elementary step MoI4(ads) + H(ads) → MoI3(ads) + HI(ads) on Si-terminated Mo3Si(110) at a precoverage of 14.8 H nm⁻², 1.35 nm² surface supercell; harmonic transition-state theory on r²SCAN+rVV10//rev-vdW-DF2 (remark: the same calculation in rev-vdW-DF2 missed its lab check on clean surfaces' barriers; the layer rearranges into a higher form than its reference, and a lower one may exist; an adsorbed state may be short-lived; the barrier may be far too high, as the path may not begin at the reactant's lowest pose; only an estimate, as no saddle converged; may be too fast, as any rise to the separated fragments isn't counted); log10 of the forward rate constant in s⁻¹ (200 °C, per site at unit coverages): -13.5; log10 of the forward rate constant in s⁻¹ (300 °C, per site at unit coverages): -8.7; log10 of the forward rate constant in s⁻¹ (400 °C, per site at unit coverages): -5.3
In-Ga-Zn oxide (amorphous, 1:4:1 metal atomic ratio), Ga atom (bonded to 4 O at 1.83 to 1.87 Å) (the 3rd highest in coupling of 3 such), quenched, defect-free, sample ID 6; HSE06 on r²SCAN geometries (remark: such values missed their lab check; a learned potential made the glass); quadrupole coupling C_Q of ⁷¹Ga: -19.3 MHz